{"formula": "B₂Hf", "sg": "P6/mmm, No. 191", "case": "one excess Nb atom, kick-out configuration on an B site", "xc": "r2SCAN", "magnetic moment of Nb [μB]": 0, "relaxation volume [Å³]": 33.1, "shortest Nb-B distance [Å]": 1.99, "shortest Nb-Hf distance [Å]": 2.48}